{"formula": "Zr5SiSb3", "sg": "#193", "case": "dilute B replacing Si (B_Si)", "xc": "r²SCAN", "remark": "with a chemical potential of -1.56 eV for the replaced atom", "solution energy relative to the elemental solute [eV]": -1.27}
{"formula": "strontium zinc oxide", "sg": "#62", "case": "O vacancy defect (Vac_O), Wyckoff site 4c, atomic coordinates 0.05, 0.25, 0.74", "xc": "HSE", "remark": "further charges may be stable", "spectral width of the emission at T = 300 K (h⁺ capture, initial q = +1) [eV]": 0.65}
{"formula": "zincblende zinc selenide", "case": "Ge_i diffusion, +2 charge state", "xc": "RPA+ on r2SCAN's orbitals", "remark": "this method missed its lab check", "E_mig for diffusion in three dimensions [eV]": 0.73}
{"formula": "Cr3Si-type Nb3Si", "case": "(110)-oriented surface, Si-terminated, with Nb beneath and, on the other side, Nb-terminated, with Nb and Nb beneath", "xc": "r²SCAN", "surface energy averaged over both terminations [J/m2]": 2.18, "mean tensile surface stress averaged over in-plane directions [N/m]": 2.1}
{"formula": "Ba2ScO4", "sg": "#139", "case": "(001)-oriented surface, O-terminated, with Ba beneath", "xc": "r²SCAN", "E_surf [J/m2]": 0.52}
{"formula": "Au3F8", "sg": "#14", "case": "(100)-oriented surface, F-terminated, with F, F and Au beneath, from the bulk band edges", "xc": "HSE", "ionization potential [eV]": 9.24}
{"formula": "MnRh", "sg": "Pm-3m", "case": "(111) surface, ending in half a plane of Rh over Mn", "xc": "r²SCAN", "E_surf [J/m2]": 2.25}
{"formula": "wurtzite gallium nitride", "sg": "#186", "case": "complex of In replacing Ga and Sc replacing Ga (In_Ga–Sc_Ga)", "xc": "HSE", "complex binding energy (Fermi energy at the valence band edge, positive if bound) [eV]": 0.00, "complex binding energy (Fermi energy at mid-gap, positive if bound) [eV]": 0.00, "complex binding energy (Fermi energy at the conduction band edge, positive if bound) [eV]": 0.00, "complex binding energy (neutral pair from neutral constituents, positive if bound) [eV]": 0.00}
{"formula": "2H-WTe2", "sg": "P63/mmc", "case": "neutral W vacancy, W-rich", "xc": "r2SCAN+rVV10", "formation energy without structural relaxation [eV]": 3.60, "ΔM_tot [μ_B]": 4}
{"formula": "HfZrO4", "sg": "P21", "case": "H on O's site, site 2a at 0.43 0.14 0.37", "xc": "HSE", "remark": "further charges may be stable", "transition level (+/-) above Ev [eV]": 4.96, "transition level (+/-) below Ec [eV]": 0.78}
{"formula": "Sb3AsSe6", "sg": "#11", "case": "(10-2)-oriented surface, Se-terminated, with Se and SbAsSe3 beneath, from the bulk band edges", "xc": "r2SCAN+rVV10", "CBM depth below vacuum [eV]": 4.77}
{"formula": "cubic scandium oxide", "sg": "#206", "case": "complex of Al replacing Sc and a Sc vacancy defect (Al_Sc–Vac_Sc)", "xc": "PBE0", "remark": "the host may rearrange around Al_Sc–v_Sc(+2); the host may rearrange around v_Sc(+2); a lower state of v_Sc(+2) may be missing", "complex binding energy ((Al_Sc–Vac_Sc)^2+ from Al_Sc^0 + Vac_Sc^2+, positive if bound) [eV]": 0.61}